Computed values

InP (space group F-43m), struck P lattice atom, bonded to 4 In, 144-atom cell at 0 K, kicked along [-0.08 -1 -0.75], 33° from pointing at a bonded neighbour, on a line that passes 0.7 Å from the P atom 4.1 Å ahead | r²SCAN molecular dynamics (remark: not checked against measurements) | stored defect energy after relaxation (15.7 eV PKA) 3.79 eV | stored defect energy after relaxation (17.2 eV PKA) 5.82 eV
InGaAs2, struck In lattice atom, CuAu-ordered zinc blende structure, bonded to 4 As, 144-atom cell at 0 K, kicked about 3° off [111], 2° from pointing at a bonded neighbour, on a line that passes 0.1 Å from the As atom 2.6 Å ahead, one trajectory after a recoil of 10.9 eV | r2SCAN (remark: not checked against measurements) | excess energy of the relaxed damaged cell over the undamaged cell 5.51 eV
MoS2, struck Mo lattice atom, 2H polytype, bonded to 6 S, 150-atom cell at 0 K, at r2SCAN+rVV10's lattice, kicked along [1 -0.71 -0.29 -0.73], 24° from pointing at a bonded neighbour, on a line that passes 1.0 Å from the S atom 2.2 Å ahead | r²SCAN molecular dynamics (remark: not checked against measurements; run without spin, though a magnetic state lies lower) | stored defect energy after relaxation (20.6 eV PKA) 8.67 eV
GaSb (space group F-43m), struck Sb lattice atom, bonded to 4 Ga, 144-atom cell at 0 K, kicked along [1 0.08 0.09], 55° from pointing at a bonded neighbour, on a line that passes 1.6 Å from the Ga atom 4.8 Å ahead, one trajectory after a recoil of 13.1 eV | r2SCAN (remark: not checked against measurements; the atoms were still rearranging at a trajectory's end) | excess energy of the relaxed damaged cell over the undamaged cell 1.40 eV
AlAs (space group F-43m), struck Al lattice atom, bonded to 4 As, 144-atom cell at 0 K, kicked along [-1 -0.72 0.65], 11° from pointing at a bonded neighbour, on a line that passes 0.5 Å from the As atom 2.4 Å ahead, one trajectory after a recoil of 22.6 eV | RPBE on r²SCAN geometries (remark: not checked against measurements) | excess energy of the relaxed damaged cell over the undamaged cell 7.11 eV
BN, recoiling N atom, hexagonal BN structure, bonded to 3 B, 192-atom cell at 0 K, at r2SCAN+rVV10's lattice, kicked about 3° off [11-20], 33° from pointing at a bonded neighbour, on a line that passes 0.1 Å from the N atom 2.5 Å ahead, one trajectory after a recoil of 32.6 eV | RPBE on r²SCAN geometries (remark: not checked against measurements) | excess energy of the relaxed damaged cell over the undamaged cell 9.48 eV
WSe2, struck Se lattice atom, 2H polytype, bonded to 3 W, 150-atom cell at 0 K, at r2SCAN+rVV10's lattice, kicked along [0.8 -1 0.2 -0.14], 60° from pointing at a bonded neighbour, on a line that passes 1.5 Å from the Se atom 3.0 Å ahead, one trajectory after a recoil of 15.7 eV | RPBE on r²SCAN geometries (remark: not checked against measurements) | excess energy of the relaxed damaged cell over the undamaged cell 6.58 eV
WS2, struck W lattice atom, 2H polytype, bonded to 6 S, 150-atom cell at 0 K, at r2SCAN+rVV10's lattice, kicked about 3° off [0001], 48° from pointing at a bonded neighbour, on a line that passes 0.2 Å from the S atom 4.7 Å ahead | r²SCAN molecular dynamics (remark: not checked against measurements) | stored defect energy after relaxation (17.2 eV PKA) 8.29 eV
Si2N2O, struck Si lattice atom, sinoite structure, axes c < b < a, bonded to 3 N and 1 O, 200-atom cell at 0 K, kicked along [0.4 -1 0.14], 32° from pointing at a bonded neighbour, on a line that passes 0.5 Å from the Si atom 3.0 Å ahead, one trajectory after a recoil of 56.3 eV | HSE06 on r²SCAN geometries (remark: not checked against measurements) | excess energy of the relaxed damaged cell over the undamaged cell 4.87 eV
HfO2, struck O lattice atom, monoclinic baddeleyite structure, axes a < b < c, β = 99°, bonded to 3 Hf, 192-atom cell at 0 K, kicked about 3° off [100], 34° from pointing at a bonded neighbour, on a line that passes 1.1 Å from the O atom 2.8 Å ahead, one trajectory after a recoil of 27.1 eV | PBEsol on r²SCAN geometries (remark: not checked against measurements) | excess energy of the relaxed damaged cell over the undamaged cell 4.72 eV
Sb2Te3, struck Te lattice atom, tetradymite structure, bonded to 3 Sb, 140-atom cell at 0 K, at r2SCAN+rVV10's lattice, kicked along [0.93 -1 0.07 -0.01], 36° from pointing at a bonded neighbour, on a line that passes 1.8 Å from the Sb atom 2.4 Å ahead, one trajectory after a recoil of 8.29 eV | r2SCAN (remark: not checked against measurements) | excess energy of the relaxed damaged cell over the undamaged cell 3.39 eV